Crystal	Space group	Case	Theory	Remark	Result
Ir2ZnB2	I4/mmm	-3.6% biaxial strain in the (001) plane	PET-OMAD-S+D3(BJ) (machine-learned potential)	-	lowest optical phonon frequency at Γ (imaginary shown as negative) 127.4 cm^-1
K4CdP2	R-3m	+0.8% uniaxial strain along [11-20]	PBEsol	-	atomic volume 35 Å³ per atom
Y2GeSiO7	Cm	+2% biaxial strain in the (001) plane	PBEsol	-	theoretical minimum direct band gap 4.283 eV
TaCr3VN5	Cm	+3.6% uniaxial strain along [010]	PBEsol	-	average DOS within approximately ±0.2 eV of the Fermi level 0.733 states/eV per atom; elastic strain energy 18.60 meV per atom; σ_uniaxial (tensile > 0) 18.82 GPa
SnGe2Te3	P3m1	-	PBE	-	formation energy from the elements -0.1 eV per atom
Sn2ZnO3	-	sheet, +4% biaxial strain in its plane	PET-OMAD-S (machine-learned potential)	without LO-TO splitting	highest-frequency Γ mode without LO–TO splitting 508 cm^-1
WMo4As4P	Cm	-	PBEsol	-	minimum first-shell distance around P 2.451 Å; longest P bond length in the first coordination shell 2.467 Å
niobium(IV) oxide	P4_2/mnm	on the lattice of VO2	PBE	-	⟨d_NN⟩ 1.891 Å; mean distance d_avg of the 6 nearest atoms from the Nb site 1.939 Å